Simulation summary

Task: estimate the BEEF-vdW result for orthorhombic CoLa4Sb2 in Cmmm.
Answer: formation energy -0.7 eV per atom